- CdI2-type PdTe2, r2SCAN-relaxed structure: r²SCAN + Boltzmann transport with a constant mean free path (remark: not checked against measurements; without dispersion, so weakly bound layers or chains may lie too far apart) orbital contribution to the transverse MR ratio (3-axis avg., B·λ = 100 T·nm) 2.1 %, orbital contribution to the transverse MR ratio (3-axis avg., B·λ = 1000 T·nm) 57 %, orbital LMR at B × MFP = 100 T nm (mean of three axes) 1.6 %, orbital LMR at B × MFP = 1000 T nm (mean of three axes) 44 %
- homogeneous gas reaction of Ru(C6H6) with N2O yielding RuO(C6H6) and N2 by transfer of an oxygen atom: r²SCAN-D4//ωB97X-D3(BJ) (ωB97X-V for some structures) (remark: the same calculation in ωB97M-V missed its lab check on activation energies; DFT didn't confirm the whole path) H(TS) − H(separated reactants) at 298 K for triplet step 2 of 2 -97.2 kJ/mol
- EtSH adsorbed on Si(100)-(2×1), with one NH2 and one H on each dimer, and every NH2 on the same side of the row, coverage 0.85 × 10¹⁴ cm⁻², molecular state: ωB97M-V//r²SCAN+rVV10 (remark: not checked against measurements) E_ads (negative for stable adsorption) -0.43 eV
- vitreous SiO2, reaction Si-O + CH3OH → Si-OCH3 + H-O of one molecule with one Si-O bond, site selected as typical, Si–O distance 1.63 Å, first shell of 4 O for the attacked Si and 2 Si for the leaving O, Si–O–Si = 126°: PBE0-D3(BJ) on r²SCAN+rVV10 geometries (remark: a learned potential made the glass; the highest of 2 saddles) calculated zone-center band gap of the transition-state supercell 7.39 eV
- monoclinic La4B2CI5 in #12, r²SCAN geometry, b < c < a setting: r²SCAN + Boltzmann transport with a constant relaxation time (remark: this method missed its lab check on Hall coefficients for a constant mean free path; without dispersion, so weakly bound layers or chains may lie too far apart; a component's sign depends on the scattering that is assumed; so anisotropic that a polycrystal's value can lie far from the mean; numerically unsure, as it hardly conducts in one direction) direction-averaged initial slope dρ_H/dB of the ordinary Hall resistivity at 295 K (negative if electron-like) -360 ×10⁻¹⁰ m³/C
- OH-covered a-HfO2 with 6.7 OH nm⁻², reaction O-H* + AlCl3 → O-AlCl2* + HCl (first ligand exchange), surface cell area 1.19 nm²: RPBE//r²SCAN+rVV10 (remark: r2SCAN+rVV10 missed its lab check on barriers; a higher saddle may lie on the way; one patch of a glass that a learned potential made) apparent activation energy (TS relative to the separated reactants) -0.42 eV, Ea,rev (from an intermediate) 0.62 eV
- gas-phase dissociation Sb(NMe2)2⁺ → Sb(NMe2)⁺ + NMe2: ωB97M-V//ωB97X-D3(BJ) (remark: not checked against measurements) dissociation energy at 0 K 2.85 eV
- the intermediate in the aqueous cleavage of the Si-B bond of SiH2(OH)-BH3⁻ (a cluster model of boron-doped silicon) by HF2⁻, 3 further explicit waters, etchant at 1 mol/L, direct path with no adduct; at this point: with the bond whole: ωB97M-V/SMD//B3LYP-D4 (remark: continuum solvation is poor at so high a charge) bond order (Wiberg) of the Si–B linkage to the departing fragment 0.35, IAO-derived charge of the silicon center 1.24 e, intrinsic atomic orbital (IAO) charge of the departing boron -0.35 e